{"formula": "free-standing (010) slab of monoclinic (P21/c) ZrO2 with 6 cation layers", "case": "uncapped, biaxial strain: +3%", "xc": "one-shot HSE06 on r2SCAN+rVV10 orbitals and geometries", "remark": "not checked against measurements; the k-mesh can miss a band edge", "ionisation energy (mean of both faces) [eV]": 8.58, "electron affinity averaged over both surfaces [eV]": 3.42, "computed band-gap energy (counting any surface states) [eV]": 5.16}
{"formula": "unsupported 8-cation-layer Hf0.5Zr0.5O2 (001) slab cleaved from the centrosymmetric orthorhombic Pbcn phase", "case": "5.0 x 5.7 x 5.2 Å reference cell for hkl, interleaved Hf and Zr planes, uncovered surfaces", "xc": "one-shot HSE06 on r2SCAN+rVV10 orbitals and geometries", "remark": "not checked against measurements; the k-mesh can miss a band edge", "ionisation energy (mean of both faces) [eV]": 7.60, "electron affinity averaged over both surfaces [eV]": 2.37, "computed band-gap energy (counting any surface states) [eV]": 5.24}
{"formula": "isolated slab with 8 metal-atom layers built from bulk ferroelectric Pca21 HfO2 in the (011) orientation", "case": "polar c direction, ε∥ = -3% (biaxial), each 35 Å² cell carrying 1 extra OH⁻ on its positive surface and 1 extra H⁺ on its negative surface", "xc": "one-shot HSE06 on r2SCAN+rVV10 orbitals and geometries", "remark": "this method missed its lab check; it may have no barrier to the lower form; sensitive to the arrangement of H; only metastable; the k-mesh can miss a band edge", "depth of the bulk valence band maximum below the vacuum level of the positive polar face [eV]": 7.94, "bulk-referenced IP on the negative side of the polarization [eV]": 7.26}
{"formula": "freestanding (100)-oriented brookite (Pbca) TiO2 film 6 cation layers thick", "case": "Miller indices referred to a 9.2 × 5.4 × 5.1 Å cell, under +2% biaxial strain, clean surfaces", "xc": "one-shot HSE06 on r2SCAN+rVV10 orbitals and geometries", "remark": "this method missed its lab check; the k-mesh can miss a band edge", "average bulk-referenced IP of the two surfaces [eV]": 8.72}
{"formula": "isolated slab with 6 metal-atom layers built from bulk ferroelectric Pca21 ZrO2 in the (100) orientation", "case": "polar axis along c, 1×2 supercell, clean surfaces, 2 Al substituting for Zr in the outermost cation layer, 1 O vacancy, both per 51 Å² supercell", "xc": "r2SCAN+rVV10", "remark": "not checked against measurements; the k-mesh can miss a band edge", "IE (dopant-side face) [eV]": 7.90, "ionisation potential of the surface furthest from the dopants [eV]": 7.37, "EEA at the dopant-side face [eV]": 4.09, "electron affinity (EA) at the face farther from the dopants [eV]": 3.57, "computed band-gap energy (counting any surface states) [eV]": 3.81}
{"formula": "freestanding (100)-oriented cubic fluorite CeO2 (Fm-3m) film 2 cation layers thick", "case": "pristine surface", "xc": "r2SCAN+rVV10", "remark": "the same calculation in HSE06 missed its lab check; it may have no barrier to the lower form; only metastable; the k-mesh can miss a band edge", "ionization energy (IE) from the bulk VBM to the higher of the two faces' vacuum levels [eV]": 6.66, "IE from the bulk valence band edge (lower-E_vac face) [eV]": 6.62}
{"formula": "freestanding (11-20)-oriented film of wurtzite AlN (P63mc, 10 cation layers thick)", "case": "lattice relaxed parallel to the surface, original as-cut areas, both faces bare", "xc": "one-shot HSE06 on r2SCAN+rVV10 orbitals and geometries", "remark": "this method missed its lab check; the k-mesh can miss a band edge", "average bulk-referenced IP of the two surfaces [eV]": 6.80}
{"formula": "isolated slab with 6 metal-atom layers built from bulk ferroelectric Pca21 ZrO2 in the (001) orientation", "case": "germanium substituted for zirconium in the surface cation layer on the positive polar side, 1 per 53 Å² (1×2) cell, each cell with 2 OH⁻ added on the positive side and 2 H⁺ on the negative, polar axis along c", "xc": "r2SCAN+rVV10", "remark": "not checked against measurements; sensitive to the arrangement of H; the k-mesh can miss a band edge", "IP of the P+ surface [eV]": 6.74, "ionization energy (IE) at the face with negative polarization charge [eV]": 5.92, "electron affinity χ of the positively poled surface [eV]": 2.63, "electron affinity χ of the negatively poled surface [eV]": 1.81, "computed band-gap energy (counting any surface states) [eV]": 4.12}
{"formula": "free-standing (101)-cut membrane of rutile-structured SnO2 (P42/mnm) comprising 5 cationic layers", "case": "pristine surface", "xc": "r2SCAN+rVV10", "remark": "not checked against measurements; the k-mesh can miss a band edge", "ionisation energy (mean of both faces) [eV]": 7.53, "electron affinity averaged over both surfaces [eV]": 6.22, "computed band-gap energy (counting any surface states) [eV]": 1.31}
{"formula": "(001)-oriented freestanding β-Ga2O3 (C2/m) film 6 cation layers thick", "case": "hkl for a 12.2 × 3.0 × 5.8 Å cell, 2×1 in-plane cell, +2 H2O per face per 37 Å²", "xc": "one-shot HSE06 on r2SCAN+rVV10 orbitals and geometries", "remark": "not checked against measurements; sensitive to the arrangement of H; the k-mesh can miss a band edge", "ionisation energy (mean of both faces) [eV]": 7.92, "electron affinity averaged over both surfaces [eV]": 3.48, "computed band-gap energy (counting any surface states) [eV]": 4.44}
{"formula": "a free-standing (001) film of 7 cation layers cut from θ (C2/m) Al2O3", "case": "indexed on a 11.8 × 2.9 × 5.6 Å cell, bare", "xc": "one-shot HSE06 on r2SCAN+rVV10 orbitals and geometries", "remark": "not checked against measurements; the k-mesh can miss a band edge", "ionisation energy on the higher-vacuum-level side [eV]": 9.48, "ionization energy (IE) on the side with the lower vacuum energy [eV]": 7.71, "electron affinity referenced to the higher of the slab's two vacuum levels [eV]": 4.79, "electron affinity (E_vac − EC), lower-E_vac surface [eV]": 3.02, "computed band-gap energy (counting any surface states) [eV]": 4.68}